Calculated properties

According to GGA-PBEsol, the (11-20) surface of Zr4GeC2As in P-6m2 (6.7 Å film) has a work function of 3.30 eV.